First-principles data

Compound	Case	Theory	Remark	Result
TiN(100) (clean surface)	reaction Mo(CO)6 → Mo(CO)5* + CO* at a full inhibitor layer of (dimethylamino)dimethyl(octyl)silane (bound by SiMe2(nOct)(NMe2) → SiC12H28N* + ½ H2; 1.1 per nm²), in-plane cell area 1.78 nm²	optB88-vdW//r2SCAN+rVV10	not checked against measurements; from a constrained structure, not a true saddle	ΔE$_{TS}$ (vs. separated reactants) -0.77 eV; activation barrier from the adsorbed state 0.24 eV; transition-state energy difference between the inhibited and uninhibited surfaces (inhibited − uninhibited, each at its best site) 0.05 eV
pristine W(110)	triisobutylaluminium adsorbed on a full inhibitor layer of (dimethylamino)trimethylsilane (bound by SiMe3(NMe2) → SiC5H14N* + ½ H2; 2.0 per nm²), less one molecule per cell,, 1.48 nm² supercell, gas pressure 10 Pa	transition-state theory on rev-vdW-DF2//r2SCAN+rVV10	not checked against measurements; with estimated vibrations	log10 of the equilibrium fractional coverage of the molecular (non-dissociated) precursor state at 250 °C, ignoring its reactions -0.1
pristine Cu(111)	reaction [C2H3O2]* + Ru(PhEt)(Et-chd) → [C2H3O2]Ru(PhEt)* + Et-chd (Ru(PhEt)(Et-chd) = (1-ethyl-1,4-cyclohexadiene)(ethylbenzene)ruthenium) at a full inhibitor layer of acetic acid (bound by AcOH → C2H3O2* + ½ H2; 6.7 per nm²), less one molecule per cell,, in-plane cell area 1.48 nm²	optB88-vdW//r2SCAN+rVV10	not checked against measurements	reaction energy including product desorption, relative to the separated reactants 1.43 eV
amorphous HfO2 with 6.7 OH per nm²	reaction OH* + OctPO3H2 → C8H18O3P* + H2O (with further changes of bonds; OctPO3H2 = octylphosphonic acid), 2.39 nm² cell	ωB97M-V//r2SCAN+rVV10	not checked against measurements; one patch of a glass that a learned potential made; other bonds change too	reaction energy including product desorption, relative to the separated reactants -2.67 eV
bare Ru(0001)	reaction Ru(acac)2(CO)2 → Ru(acac)(CO)2* + acac* (Ru(acac)2(CO)2 = bis(acetylacetonato)dicarbonylruthenium) at a full inhibitor layer of acetic acid (bound by AcOH → C2H3O2* + ½ H2; 7.6 per nm²), less one molecule per cell,, 1.57 nm² cell	r2SCAN+rVV10	not checked against measurements; a surface atom is drawn up, over an unknown barrier; from a constrained structure, not a true saddle; its electronic state is in doubt	ΔE$_{TS}$ (vs. separated reactants) 5.01 eV; activation barrier from the adsorbed state 5.96 eV; transition-state energy difference between the inhibited and uninhibited surfaces (inhibited − uninhibited, each at its best site) 8.51 eV
amorphous SiO$_{2}$ with 4.1 OH/nm²	reaction [C4H12NSi]* + Ru(cymene)(chd) → [C4H12NSi]Ru(cymene)* + chd (Ru(cymene)(chd) = (1,3-cyclohexadiene)(p-cymene)ruthenium) at a full inhibitor layer of bis(dimethylamino)dimethylsilane (bound by SiMe2(NMe2)2 + H* → SiC4H12N* + C2H7N; 2.1 per nm²), 1.45 nm² supercell, gas pressure 10 Pa	transition-state theory on rev-vdW-DF2//r2SCAN+rVV10	not checked against measurements; no saddle was found; one patch of a glass that a learned potential made; the products lie above the transition state; the slab has a lower form; with estimated vibrations	base-10 logarithm of the reactive sticking coefficient, 250 °C -26.8
Si$_{0.5}$Ge$_{0.5}$(100)-(2×1):H (1 H per dimer atom)	reaction Si-H* + SiH3Cl → Si-SiH3* + HCl, in-plane cell area 1.22 nm²	optB88-vdW//r2SCAN+rVV10	not checked against measurements; one random arrangement of the alloy	energy of the adsorbed products relative to the separated reactants 0.43 eV; reaction energy including product desorption, relative to the separated reactants 0.56 eV; energy of desorption of the volatile product 0.13 eV
amorphous WO3 with 4.1 OH per nm² (a model of tungsten's native oxide), carrying the product of O-H* + Ru(dmpd)2 → O-Ru(dmpd)* + Hdmpd	reaction Ru(dmpd)* + H2 → RuH(dmpd)* + H* (with that H on an atom that held the fragment), 1.46 nm² supercell, gas pressure 10 Pa	transition-state theory on r2SCAN+rVV10	not checked against measurements; an unconfirmed saddle; one patch of a glass that a learned potential made; the path was followed in a higher electronic state; the precursor's own reaction is doubtful; with estimated vibrations	log10 of the prefactor of the reaction from the adsorbed state in s⁻¹ at 250 °C 12.7; lg(k/s⁻¹) for the reaction starting from the adsorbed state, 250 °C -2.6